Simulation summary

When bcc Mo Σ5 (001) twist grain boundary containing Si (energetically preferred site, 0.99 nm² of boundary area per solute atom) is calculated with r²SCAN, the distance from the Si solute to the nearest Mo atom is 2.53 angstrom, the net Bader charge of the Si solute is -0.60 e and the atomic volume of the Si solute (Voronoi) is 14.8 Å3.

When Si at the coincidence interface of Mo(110) with Ti-terminated TiN(111) (most stable site, one solute atom per 0.98 nm², matched at 14:13 surface cells, rotated by 0.8°, TiN strained by 0.2% and -2.7%) is calculated with r²SCAN (remark: an idealized interface, with no sites tried inside the TiN), the distance from the Si solute to the nearest Mo atom is 2.65 angstrom, the distance from the Si solute to the nearest Ti atom is 2.72 angstrom, the distance from the Si solute to the nearest N atom is 3.58 angstrom, the net Bader charge of the Si solute is -0.84 e, the on-site moment of the Si solute by Hirshfeld population analysis is 0.00 μB and the atomic volume of the Si solute (Voronoi) is 15.9 Å3.